First-principles data

Task: estimate the r²SCAN+rVV10 with HSE06 band edges result for the titanium (0001)/BaO-terminated cubic perovskite-type barium zirconate (001) interface.
Answer: n-SBH 0.41 eV

Task: estimate the r²SCAN+rVV10 with HSE06 band edges result for the CuZn (110)/orthorhombic perovskite-type lanthanum scandate (100) interface.
Answer: n-SBH 2.70 eV

Task: estimate the r²SCAN with HSE06 band edges result for Hf2Ga3 on 4H-SiC(000-1) (remark: this method failed its lab check).
Answer: n-SBH 2.20 eV and p-SBH 0.94 eV

Q: What does r²SCAN with hybrid band edges give for amorphous BGaO3 on monolayer MoS2 (remark: a learned potential made the glass; this method failed its lab check)?
A: The conduction band offset (CBO, BGaO₃ relative to MoS₂) is 1.226 eV and the valence band offset (VBO, hole barrier) is 3.627 eV.

Task: estimate the r²SCAN with HSE06 band edges result for a scandium contact on diamond (001) (remark: this method failed its lab check).
Answer: n-SBH 3.56 eV and p-SBH 1.74 eV

Task: estimate the r²SCAN with hybrid band edges result for a-Zr₀.₉La₀.₁O₁.₉₅ on SiGe (remark: a learned potential made the glass; this method failed its lab check).
Answer: conduction band offset (CBO, Zr₀.₉La₀.₁O₁.₉₅ relative to SiGe) 1.502 eV and valence band offset (VBO, hole barrier) 3.181 eV

Task: estimate the r²SCAN with HSE06 band edges result for Gd5Si3 on Si(001), with segregated As (remark: this method failed its lab check; 4f levels left out).
Answer: n-SBH 0.16 eV and p-SBH 0.96 eV

Q: What does r²SCAN+rVV10 with HSE06 band edges give for an osmium (101̄0) contact to single-layer tin diselenide (remark: the sheet didn't stay whole; this method failed a lab check: a barrier's change between two contacts, against spectra)?
A: The n-SBH is 0.349 eV and the p-SBH is 1.086 eV.

Task: estimate the r²SCAN+rVV10 with HSE06 band edges result for gallium phosphate (101̄0) [P3₁21] covered by copper germanium telluride (121) [Imm2] (remark: this method failed a lab check: a barrier's change between two metals on one substrate).
Answer: n-SBH 1.68 eV and p-SBH 5.03 eV

Q: What does r²SCAN+rVV10 with HSE06 band edges give for In₄Sn₃O₁₂ (001) [P1̄] covered by Pt₂Te₃ (0001) [R3̄m] (remark: this method failed a lab check: a barrier's change between two metals on one substrate)?
A: The n-SBH is -0.09 eV and the p-SBH is 2.87 eV.

Q: What does r²SCAN+rVV10 with HSE06 band edges give for the iridium (001)/carbon (110) (diamond type) interface?
A: The n-SBH is 4.04 eV.

Task: estimate the r²SCAN with hybrid band edges result for amorphous B0.6Ga0.4O1.5 on monolayer MoS2 (remark: a learned potential made the glass; this method failed its lab check).
Answer: conduction band offset (CBO, B₀.₆Ga₀.₄O₁.₅ relative to MoS₂) 1.578 eV and valence band offset (VBO, hole barrier) 3.681 eV

Q: What does r²SCAN+rVV10 with HSE06 band edges give for cadmium selenide (110) [F4̄3m] covered by zirconium carbide (100) [Fm3̄m] (remark: this method failed a lab check: a barrier's change between two metals on one substrate)?
A: The n-SBH is 0.27 eV and the p-SBH is 1.12 eV.

Q: What does r²SCAN+rVV10 with HSE06 band edges give for molybdenum disulfide (0001) [R3m] covered by platinum diselenide (0001) [P3̄m1] (remark: this method failed a lab check: a barrier's change between two metals on one substrate)?
A: The n-SBH is 0.65 eV and the p-SBH is 0.76 eV.

Q: What does r²SCAN+rVV10 with HSE06 band edges give for a molybdenum (111) contact to single-layer gallium(II) sulfide (remark: the sheet didn't stay whole; this method failed a lab check: a barrier's change between two contacts, against spectra)?
A: The n-SBH is 1.093 eV and the p-SBH is 2.181 eV.

Q: What does r²SCAN with HSE06 band edges give for a scandium monoselenide contact on gallium phosphide (001) (remark: this method failed its lab check)?
A: The n-SBH is 0.92 eV and the p-SBH is 1.31 eV.

Task: estimate the r²SCAN+rVV10 with HSE06 band edges result for silica (001) [I4̄2d] covered by Ti₅Si₄ (001) [P4₁2₁2] (remark: this method failed a lab check: a barrier's change between two metals on one substrate).
Answer: n-SBH 2.07 eV and p-SBH 5.75 eV

Task: estimate the r²SCAN with HSE06 band edges result for a calcium monosilicide contact on silicon (001), with Zn segregation (remark: this method failed its lab check).
Answer: n-SBH 0.54 eV and p-SBH 0.58 eV

Q: What does r²SCAN+rVV10 with HSE06 band edges give for SrZn₂P₂ (101̄1) [P3̄m1] covered by ZrRh₃ (100) [Pm3̄m] (remark: this method failed a lab check: a barrier's change between two metals on one substrate)?
A: The n-SBH is 0.53 eV and the p-SBH is 0.92 eV.

Task: estimate the r²SCAN with HSE06 band edges result for a Rh₂Si contact on 6H-SiC (0001) (remark: this method failed its lab check).
Answer: n-SBH 1.14 eV and p-SBH 1.77 eV

Task: estimate the r²SCAN with hybrid band edges result for a-Si₀.₉Zr₀.₁O₂ on 4H-SiC (remark: a learned potential made the glass; this method failed a lab check: barrier for electrons).
Answer: conduction band offset (CBO, Si₀.₉Zr₀.₁O₂ relative to 4H-SiC) 2.698 eV

Q: What does r²SCAN+rVV10 with HSE06 band edges give for ScAlN₂ (110) [Pmc2₁] [wurtzite (10-10)] covered by neodymium monosulfide (100) [Fm3̄m] (remark: this method failed a lab check: a barrier's change between two metals on one substrate; 4f levels left out)?
A: The n-SBH is 1.32 eV and the p-SBH is 2.89 eV.

Q: What does r2SCAN give for interfacial O interstitial, TiSi(111) on Si(001) (1.12×10¹⁴ atoms/cm²) (remark: another sort of site lies lower; an idealized interface; this method failed its lab check)?
A: The Schottky barrier height for electrons, φ_Bn is 0.39 eV and the p-type Schottky barrier height is 0.39 eV.

Q: What does r²SCAN with HSE06 band edges give for a divanadium carbide contact on germanium (001) (remark: this method failed its lab check)?
A: The n-SBH is 0.59 eV and the p-SBH is 0.06 eV.

Q: What does r²SCAN with HSE06 band edges give for a scandium contact on AlGaSb₂ (110) (remark: this method failed a lab check: a barrier's change between two contacts on one III–V crystal; this method failed a lab check: a barrier's change between two nitrides or other such compounds on Si or Ge)?
A: The n-SBH is 0.53 eV and the p-SBH is 0.32 eV.

Q: What does r²SCAN+rVV10 with HSE06 band edges give for AgMg(110) on ZrO2(111) (baddeleyite structure)?
A: The n-SBH is 0.84 eV.

Task: estimate the r²SCAN+rVV10 with HSE06 band edges result for the copper (111)/ilmenite-type magnesium titanate (0001) interface.
Answer: n-SBH 2.40 eV

Task: estimate the r²SCAN+rVV10 with HSE06 band edges result for the niobium (110)/Sr-terminated orthorhombic perovskite-type strontium stannate (010) interface.
Answer: n-SBH -0.36 eV

Task: estimate the r²SCAN with HSE06 band edges result for TaRh3 on Si(111) (remark: this method failed its lab check).
Answer: n-SBH 0.62 eV and p-SBH 0.50 eV

Q: What does r²SCAN+rVV10 with HSE06 band edges give for lanthanum oxide (0001) [P3̄m1] covered by scandium trialuminide (111) [Pm3̄m] (remark: this method failed a lab check: a barrier's change between two metals on one substrate)?
A: The n-SBH is 1.06 eV and the p-SBH is 4.22 eV.

Q: What does r²SCAN+rVV10 with HSE06 band edges give for Sn(100) on Si3N4(10−10) (β-silicon nitride structure)?
A: The n-SBH is 3.58 eV.

Task: estimate the r²SCAN with HSE06 band edges result for a TiAl₂ contact on AlGaAs₂ (110) (remark: this method failed its lab check).
Answer: n-SBH 0.66 eV and p-SBH 1.08 eV